First-principles data

r2SCAN+rVV10 run on Y2MoTe3O12 [Pnma] finished: depth of the monolayer valence band maximum below the vacuum level = 7.04 eV, electron affinity of the monolayer = 3.37 eV, overall nucleus-to-nucleus thickness of the 2D sheet = 9.56 Å, interlayer spacing in the crystal = 8.68 Å, shortest interlayer contact distance d_min = 2.86 Å
r2SCAN+rVV10 run on Sn3TeS8 [R-3m] finished: depth of the monolayer valence band maximum below the vacuum level = 6.11 eV, electron affinity of the monolayer = 5.14 eV, overall nucleus-to-nucleus thickness of the 2D sheet = 2.99 Å, single-layer strain on separation from the parent crystal = -0.2 %, interlayer spacing in the crystal = 6.01 Å, shortest interlayer contact distance d_min = 3.66 Å
r2SCAN+rVV10 run on MnPt3Se8 [R-3m] finished: depth of the monolayer valence band maximum below the vacuum level = 5.80 eV, electron affinity of the monolayer = 4.91 eV, overall nucleus-to-nucleus thickness of the 2D sheet = 2.71 Å, single-layer strain on separation from the parent crystal = -0.2 %, interlayer spacing in the crystal = 5.83 Å, shortest interlayer contact distance d_min = 3.77 Å
r2SCAN+rVV10 run on IrICl2 [P-1, triclinic] finished: depth of the monolayer valence band maximum below the vacuum level = 5.85 eV, electron affinity of the monolayer = 3.96 eV, overall nucleus-to-nucleus thickness of the 2D sheet = 2.96 Å, interlayer spacing in the crystal = 6.02 Å, shortest interlayer contact distance d_min = 3.75 Å
r2SCAN+rVV10 run on AlSiTe3 [P-31m] finished: depth of the monolayer valence band maximum below the vacuum level = 5.62 eV, electron affinity of the monolayer = 3.94 eV, overall nucleus-to-nucleus thickness of the 2D sheet = 3.53 Å, single-layer strain on separation from the parent crystal = 0.0 %, interlayer spacing in the crystal = 7.15 Å, shortest interlayer contact distance d_min = 4.13 Å
r2SCAN+rVV10 run on Tl2Na2OBr2 [I4/mmm, tetragonal] finished: depth of the monolayer valence band maximum below the vacuum level = 5.63 eV, electron affinity of the monolayer = 2.65 eV, overall nucleus-to-nucleus thickness of the 2D sheet = 4.81 Å, single-layer strain on separation from the parent crystal = 0.2 %, interlayer spacing in the crystal = 8.25 Å, shortest interlayer contact distance d_min = 3.89 Å
r2SCAN+rVV10 run on CrSbS3 [P21/m, monoclinic] finished: depth of the monolayer valence band maximum below the vacuum level = 5.54 eV, electron affinity of the monolayer = 4.80 eV, monolayer total magnetic moment = 3 μB per formula unit, overall nucleus-to-nucleus thickness of the 2D sheet = 6.09 Å, single-layer strain on separation from the parent crystal = 0.0 %, interlayer spacing in the crystal = 9.01 Å
r2SCAN+rVV10 run on CaRe3(OH)3S4·3H2O [P-3, trigonal] finished: depth of the monolayer valence band maximum below the vacuum level = 4.77 eV, electron affinity of the monolayer = 1.86 eV, overall nucleus-to-nucleus thickness of the 2D sheet = 9.26 Å, single-layer strain on separation from the parent crystal = 2.8 %, interlayer spacing in the crystal = 9.29 Å, shortest interlayer contact distance d_min = 1.72 Å
r2SCAN+rVV10 run on HfS3 [Cmcm, orthorhombic] finished: depth of the monolayer valence band maximum below the vacuum level = 6.25 eV, electron affinity of the monolayer = 4.78 eV, overall nucleus-to-nucleus thickness of the 2D sheet = 5.87 Å, interlayer spacing in the crystal = 9.10 Å, shortest interlayer contact distance d_min = 3.70 Å
r2SCAN+rVV10 run on PaBiS4 [P2/m, monoclinic] finished: depth of the monolayer valence band maximum below the vacuum level = 6.84 eV, electron affinity of the monolayer = 5.01 eV, overall nucleus-to-nucleus thickness of the 2D sheet = 2.88 Å, single-layer strain on separation from the parent crystal = 0.0 %, interlayer spacing in the crystal = 5.82 Å, shortest interlayer contact distance d_min = 3.65 Å
r2SCAN+rVV10 run on Ti3TeS8 [R-3m] finished: depth of the monolayer valence band maximum below the vacuum level = 6.34 eV, electron affinity of the monolayer = 5.58 eV, overall nucleus-to-nucleus thickness of the 2D sheet = 2.82 Å, single-layer strain on separation from the parent crystal = 0.0 %, interlayer spacing in the crystal = 5.90 Å, shortest interlayer contact distance d_min = 3.64 Å
r2SCAN+rVV10 run on V2IrS6 [P-1, triclinic] finished: depth of the monolayer valence band maximum below the vacuum level = 6.09 eV, electron affinity of the monolayer = 5.26 eV, overall nucleus-to-nucleus thickness of the 2D sheet = 3.22 Å, interlayer spacing in the crystal = 5.94 Å, shortest interlayer contact distance d_min = 3.43 Å